Calculated properties

one Ag atom adsorbed on the Cu(111) slab with an applied equibiaxial tensile strain of 3%
functional: r2SCAN+rVV10
closest Cu separation at the energetically most favourable adsorption site: 2.53 Å
height h at the preferred adsorption site, above the top atom of the clean surface: 2.01 Å
QTAIM (Bader) charge at the minimum-energy site: -0.01 e
adatom spin moment magnitude (Hirshfeld) at the preferred adsorption site: 0.00 μ_B
ΔE_hcp-fcc: 0.011 eV